DFT results

crystal & case & method & remark & indium-115 quadrupolar coupling C_Q [MHz] \\
\hline
non-crystalline InGaZnO4 formed by cooling at 270 kelvin per picosecond & In atom (bonded to 5 O and 1 H; to 6 O without the defect; 1.93 Å from the defect) at an O vacancy holding two H (charge +2; as one H on metal and a hydroxyl; the missing O was bonded to 2 In and 2 Ga; nearest metals Ga at 1.8 Å, In at 2.0 Å, Ga at 2.4 Å, In at 2.6 Å and In at 3.7 Å) & HSE06 on r2SCAN geometries & such values missed their lab check, which had only other elements; a learned potential made the glass & -147 \\